[hybrid DFT (HSE06)] beta-molybdenum disilicide (P6₂22, no. 180), Hf replacing Mo, substituted fraction x = 1/9: ΔE_sub = 0.6 eV
[DFT (r2SCAN)] AlCsTe₂ (C2, no. 5), I replacing Te (4-fold site), substituted fraction x = 1/16 (remark: doubtful: it includes the strain energy of another functional's geometry): ΔE_sub = 0.7 eV
[optB86b-vdW] InNiRhZr (F4̄3m, no. 216), Cd replacing In, substituted fraction x = 1/8 (remark: doubtful: it includes the strain energy of another functional's geometry): ΔE_sub = 0.5 eV
[optB88-vdW] SiO₂ (silicon dioxide) (P6₃22, no. 182), Cu replacing Si, substituted fraction x = 1/12 (remark: doubtful: it includes the strain energy of another functional's geometry): ΔE_sub = 10.5 eV